DFT results

formula, space group, system, functional, result
AlU, "Pmma, no. 51", (102) face, DFT-r2SCAN, electron work function 3.82 eV
Ti₂Fe₂O₇, "P1̄, no. 2", -, r²SCAN+U, max. atomic moment 3.98 μB; μ_0M 0.00 T; magnetic energy difference ΔE = E_other − E_FM (lowest-energy other order) -17 meV per magnetic atom
Pd3Tl2S2, R-3m, -, DFT-r2SCAN, magnetic moment 0.00 Bohr magnetons per atom
Y₃Te₂, "Pnma, no. 62", (301) face, DFT-r2SCAN, surface energy per unit area 0.79 J/m^2